First-principles data

DFT (PBE) run on MnFePt₆ (space group P4/mmm, tetragonal), +3% biaxial strain parallel to (001) finished: net magnetic moment = 1.11 μB/atom
DFT (r2SCAN) run on SnSb₂Te₄, two-dimensional structure finished: electron affinity = 4.24 eV
DFT (PBE) run on Li7SbO6 (space group R3) finished: computed smallest direct gap = 3.661 eV
DFT (LDA) run on molybdenum diarsenide (space group I4/mmm, tetragonal) finished: density of states within about 0.2 eV of the Fermi level = 0.688 states/eV per atom, mean Fermi velocity = 5.421 10⁵ m/s